{"compound": "chalcopyrite AgInTe2", "system": "(110)-oriented surface, film 4.5 angstroms in thickness", "method": "GGA-PBE", "surface energy per unit area [J m⁻²]": 0.20}
{"compound": "Ga4AlAs5", "space_group": "Imm2", "system": "(100) surface, 8.1 Å film", "method": "PET-OMat-S (machine-learned potential)", "surface energy per unit area [J m⁻²]": 0.58}